Simulation summary

a-InGaZnO4 at a low density of 5.53 g/cm³, O atom (bonded to 2 In and 1 Ga at 1.85 to 2.13 Å), sample 2, generated by quenching, no defect introduced by LAK on r2SCAN geometries (remark: such values missed their lab check; a learned potential made the glass) → ¹⁷O C_Q 4.70 MHz